Computed values

InAl₅N₅P (Cm, #8), neutral phosphorus-on-nitrogen antisite defect (site 4 of 5), 36-atom supercell / B3LYP / calculated maximum gap around the Fermi energy 1.308 eV / calculated electronic gap between occupied and empty levels 1.308 eV